Computed values

formula & symmetry & system & functional & N↑ − N↓ in the atom's Voronoi cell [electrons] \\
\hline
diamond cubic Si & Fd-3m & Ge on Si's site next to interstitial C, charge -1, spin 1/2, about Cs symmetry, nucleus: Si with 1 C at 1.80 Å, 2 Si at 2.32 Å and 1 Ge at 2.47 Å, 3.02 Å from the atom with the most spin & r²SCAN on HSE06 geometries & 0.016 \\